{"compound": "orthorhombic ordered Ta0.5Nb0.5W", "space_group": "Imm2", "method": "MS2", "volume [Å³/atom]": 16.5}
{"compound": "rhombohedral Cu3 Rh2", "space_group": "R-3m", "system": "+1.5% isotropic strain within the (0001) plane", "method": "PET-MAD-S 1.6 (machine-learned potential)", "volume [Å³/atom]": 12.9}